Hf₃Nb₅Ru₄ [I4/mmm], +1% [001] uniaxial strain; r²SCAN; lowest q = 0 optical phonon frequency ν_opt (minus sign if imaginary): 78.19 cm^-1